## hydrogen-passivated silicon (001) 2×1 surface having SB steps with rebonded edge atoms, reaction H* + H* → H2(g) (recombinative desorption) at two neighbouring rebonded atoms at a step's foot (Si-H and Ge-H), 4.73 nm² supercell
HSE06-D3(BJ)//r²SCAN+rVV10 results
remark: r2SCAN+rVV10 missed its lab check on barriers
activation barrier: 1.99 eV
reverse barrier (from the adsorbed products): 0.02 eV
overall barrier (largest rise from any state to a later one, desorption included): 2.04 eV

## amorphous SiO2 with 4.1 Si-CH3 per nm², etch step (*O)3Si(CH3) + HF(g) + HF(g) → (*O)3SiF + CH4(g) + HF(g) (HF replacing CH3, with a second HF as the proton's relay), at the Si that starts bonded to O at 1.61, O at 1.64, O at 1.66 and C at 1.84 Å, whose 1.84 Å bond breaks, 1.45 nm² cell
r²SCAN+rVV10 results
remark: this method missed its lab check on barriers; a higher saddle may lie on the way; may include the release of crowding strain; one patch of a glass that a learned potential made; one site of one small amorphous model
activation barrier (from the adsorbed state): 2.34 eV
transition-state energy (relative to the separated reactants): 1.35 eV
reverse barrier (from the adsorbed products): 3.58 eV